C18H18ClFeN (P-1), neutral Cl vacancy, Cl-rich by r²SCAN+rVV10 -> ΔEf 3.13 eV
Pb4ZrTi3O12 (I4mm, tetragonal), neutral Pb monovacancy, Pb-rich by r2SCAN meta-GGA -> ΔEf 4.34 eV
Sc2Ni2Si3 (Cmcm, orthorhombic), neutral Si monovacancy, site 8f at 0 0.43 0.07, Si-rich by r2SCAN meta-GGA -> ΔEf 2.14 eV
ordered InTe0.5Se0.5 (P-6m2, hexagonal), neutral Te monovacancy, Te-rich by r²SCAN+rVV10 -> ΔEf 1.91 eV
ordered CdTe0.5Se0.5 (P3m1, trigonal), neutral Te monovacancy, Te-rich by r²SCAN+rVV10 -> ΔEf 2.32 eV
BiIn2S4 (P4/nnc, tetragonal), neutral S monovacancy, S-rich by r²SCAN+rVV10 -> ΔEf 2.24 eV
ordered Ba0.25Sr0.75O (Cmmm, orthorhombic), neutral Sr monovacancy, site 4f at 0.25 0.25 0.5, Sr-rich by r2SCAN meta-GGA -> ΔEf 7.44 eV
chalcopyrite AgAlTe2, neutral Al monovacancy, Al-rich by r²SCAN+rVV10 -> ΔEf 3.29 eV
orthorhombic perovskite NaOsO3, neutral O monovacancy, site 4c at 0.49 0.25 0.58, O-rich by r2SCAN meta-GGA -> ΔEf 3.88 eV
Ba4HfTi3O12 (I4mm), neutral O vacancy, site 4b at 0 0.5 0.02, O-rich by r2SCAN meta-GGA (remark: Another defect let the crystal relax to a form that is 4 meV per atom lower, so the crystal is unstable at 0 K, and these numbers are for the undistorted form) -> ΔEf 5.19 eV
Ba7SrTi8O24 (I4mm, tetragonal), neutral Sr monovacancy, Sr-rich by r2SCAN meta-GGA -> ΔEf 9.52 eV
ZrP2 (Pnma, orthorhombic), neutral P monovacancy, site 4c at 0.11 0.25 0.46, P-rich by r2SCAN meta-GGA -> ΔEf 1.09 eV
Ag2F5 (P-1), neutral Ag vacancy, site 2i at 0.46 0.78 0.25, Ag-rich by r2SCAN meta-GGA -> ΔEf 4.07 eV
RbCuO (I4/mmm), neutral Cu vacancy, Cu-rich by r2SCAN meta-GGA -> ΔEf 1.41 eV
Mg2CrRh5B2 (P4/mbm, tetragonal), neutral Rh monovacancy, site 8j at 0.07 0.22 0.5, Rh-rich by r2SCAN meta-GGA -> ΔEf 2.42 eV
CrB-type ScGa, neutral Ga monovacancy, Ga-rich by r2SCAN meta-GGA -> ΔEf 2.34 eV